Calculated properties

Within PBE, Pt2Fe9Ge in No. 65 is found to have a D(E) averaged from about 0.4 eV below to about 0.4 eV above EF of 0.970 states/eV per atom, an electron spin polarization in an energy window around EF of -39.50 % and a maximum site-projected spin moment of 2.652 μB. Within PBE, SnCuAg2 in No. 6 (-1.6% uniaxial strain along [010]) is found to have a D(E) averaged from about 0.4 eV below to about 0.4 eV above EF of 0.260 states/eV per atom, a strain energy Es of 0.924 meV atom⁻¹ and a uniaxial stress σ (positive in tension) of -1.282 GPa. Ni2CoRuSi8 in No. 8 (+1% uniaxial strain along [100]) was studied in PBEsol, where its D(E) averaged from about 0.4 eV below to about 0.4 eV above EF equals 0.273 states/eV per atom, its strain energy Es equals 0.829 meV atom⁻¹ and its uniaxial stress σ (positive in tension) equals 2.095 GPa. MoHfSi4 in No. 67 was studied in r2SCAN (remark: doubtful), where its D(E) averaged from about 0.4 eV below to about 0.4 eV above EF equals 0.275 states/eV per atom.